Computed values

Within sX-LDA, FeIn2Se4 (space group I-4) is found to have a highest spin magnetic moment among all atomic sites of 3.813 μB.

Within r2SCAN+D3(BJ), a nanosheet of Nb<sub>2</sub>HfSe<sub>6</sub> (space group C2/m, monoclinic) (1 layer thick) is found to have a WF of 5.29 eV.

Within PET-OMAD-S (machine-learned potential), mercury incorporated on the zinc sublattice (Hg<sub>Zn</sub>) in Al<sub>2</sub>Zn<sub>2</sub>MgCa (space group P-3m1, trigonal) (site fraction 1/12) is found to have a substitution energy of -0.29 eV.

Within HSE06, chromium incorporated on the molybdenum sublattice (Cr<sub>Mo</sub>) (next to 4 S and 2 Se) in Mo<sub>3</sub>Ta<sub>2</sub>S<sub>5</sub>Se<sub>5</sub> (space group P1, triclinic) (site fraction 1/6) (remark: doubtful: it includes the strain energy of another functional's geometry) is found to have a substitution energy of 2.00 eV.